Calculated properties

formula & system & method & r(C···H) of the scissile bond in the transition structure [angstrom] & abs(ν_imag) at the TS, rigid slab [1/cm] & Bader charge on the adsorbate in the transition state (net) [e] & ZPE(TS) − ZPE(reactant state) [eV] \\
\hline
reaction Ru(C6H6)(chd)* → Ru(cyclo[CCHCHCHCHCH])(chd)* + H* on Ru(0001) precovered with 2.5 CN per nm² & 1.59 nm² cell, chd: 1,3-cyclohexadiene & rev-vdW-DF2 & 1.57 & 854 & 0.04 & -0.14 \\